Computed values

Q: What does MACE-MPA-0 (machine-learned potential) give for PbCo₂La₂Ge₃Si₂ (No. 45)?
A: The incompressibility is 89 GPa.

Task: estimate the PET-OMat-S (machine-learned potential) result for Ga₄InN₂As₃ (No. 160).
Answer: incompressibility 70 GPa

Q: What does PET-MAD-S 1.6 (machine-learned potential) give for InIrS₄ (No. 10)?
A: The incompressibility is 59 GPa.

Task: estimate the MACE-MPA-0 (machine-learned potential) result for Ba4Al2Ge2AsP (Pm) (remark: doubtful: it relaxed to a cell whose proportions differ from the given one's by over 8%).
Answer: incompressibility 35 GPa